First-principles data

According to r2SCAN, the 99Ru Mössbauer spectrum of ZrNi4Ru [F-43m] has a δ_IS (Ru, rel. to Ru metal) of -0.19 mm/s and a Ru quadrupole interaction eQV_zz of 0.00 mm/s.